Simulation summary

LAK on r²SCAN geometries predicts that an O atom (bonded to 1 In and 2 Ga; 3.97 Å from the defect) at an O vacancy holding one H (charge +1; as H on metal; the missing O was bonded to 3 Ga; nearest metals Ga at 2.0 Å, Ga at 2.2 Å, Ga at 2.7 Å, Ga at 3.0 Å and Ga at 3.3 Å) in amorphous oxide of In and Ga in the atomic ratio 1:5 (remark: such values missed their lab check; a learned potential made the glass; includes a lasting rearrangement of the glass) has a C_Q(¹⁷O) of 5.40 MHz.
HSE06 on r²SCAN geometries predicts that an O atom (bonded to 2 In and 2 Zn; to 3 In and 2 Zn without the defect; 2.62 Å from the defect) at an O vacancy holding two H (charge +2; as one H on metal and a hydroxyl; the missing O was bonded to 3 In and 1 Zn; nearest metals In at 2.0 Å, In at 2.5 Å, In at 2.6 Å, Zn at 2.6 Å and In at 3.6 Å) in amorphous In-Ga-Zn oxide (In:Ga:Zn = 5:1:3) (remark: such values missed their lab check; a learned potential made the glass) has a C_Q(¹⁷O) of -2.25 MHz.
rev-vdW-DF2//r²SCAN+rVV10 predicts that the reaction O-Mg(C5H5)* + H2O + H2O → O-Mg(OH)* + CpH + H2O (co-reactant's ligand exchange; following O-H* + MgCp2 → O-Mg(C5H5)* + CpH; the grafted Mg is bonded to one O and one OH of the surface) on α-cristobalite SiO2(101) with 4.9 single silanols per nm² (1.63 nm² cell) (remark: not checked against measurements) has a co-adsorption energy of both molecules before reaction, negative if bound of -1.85 eV, an E(separated products) − E(separated reactants) of -0.21 eV, a reaction energy from separated reactants to adsorbed products, before desorption of -1.65 eV and a desorption energy E_des of both volatile products of 1.45 eV.
PBEsol predicts that a Pt substitutional (PtAg) in Ag (remark: this method missed its lab check) has an isotropic elastic dipole (positive for lattice expansion) of -1.9 eV.